Simulation summary

formula & symmetry & system & functional & remark & result \\
\hline
a-TiO2 (4.1 OH/nm²) & - & reaction O-H* + Ru(tmm)(CO)3 → O-Ru(CO)3(tmm·H)* (Ru(tmm)(CO)3 = tricarbonyl(trimethylenemethane)ruthenium) at a full inhibitor layer of ethanol (bound by EtOH + OH* → C2H5O* + H2O; 4.1 per nm²), less one molecule per cell,, 1.46 nm² cell, gas at 10 Pa & transition-state theory on rev-vdW-DF2//r2SCAN+rVV10 & not checked against measurements; one patch of a glass that a learned potential made; with estimated vibrations & Arrhenius activation energy of the reaction from the adsorbed state at 250 °C 1.33 eV; log10[k(250 °C)/s⁻¹] for the adsorbed precursor state reacting -0.2; log10 of the back-reaction rate constant in s⁻¹ at 250 °C 3.3; log₁₀ of the forward reaction rate per surface site (s⁻¹) at 250 °C, back reaction ignored -9.7 \\
polar orthorhombic hafnium dioxide & Pca21, orthorhombic & Co_i diffusion, path: the lowest for long-range travel along one line, charge +3 & r²SCAN & a change of spin could lower the barrier; the supercell may bias an open shell's anisotropy; not checked against measurements & dE_m/dε for in-plane biaxial strain, (001) plane (ε > 0 in tension) 79 meV/%; strain sensitivity of the diffusion (migration) barrier, ∂Em/∂ε, uniaxial stress along [100], tension positive 65 meV/% \\
aqueous [In(C2H6O7P2)(H2O)4]⁺ & - & octahedral, singlet, ligand bound by 2 phosphoryl O, protonated at alcohol O and phosphoryl O ×2; ligand, in any protonation state: 1-hydroxyethane-1,1-diphosphonate & B3LYP-D4/C-PCM with no outer waters & - & O–H bond length for the most positively charged H 0.974 Å; zero-point vibrational energy (ZPVE) 545.2 kJ/mol; number of atoms directly bonded to the indium atom 6 \\
one Ni atom on defect-free freestanding single-layer 1H-WS2 & - & where it lands, in a periodic sheet of 81 atoms & HSE06+rVV10 on r2SCAN+rVV10 geometries & - & highest occupied level relative to vacuum on the atom side -5.93 eV; lowest unoccupied molecular orbital (LUMO) energy with respect to the vacuum on the atom's side of the sheet -3.70 eV \\